DFT results

crystal	system	theory	remark	isotropic hyperfine parameter a for ¹¹B [MHz]	A_dip(¹¹B) (A∥ = A_iso + 2A_dip) [MHz]
h-boron nitride	B on the N site complexed with a C-for-N substitution, at the measured lattice, charge 0, spin 1/2, about C1 symmetry, nucleus: B with 2 N at 1.45 to 1.48 Å and 1 C at 1.61 Å, 3.36 Å from the atom with the most spin	r2SCAN on HSE06 geometries	in a test radical the isotropic part was over 25% off the all-electron value	33.6	3.95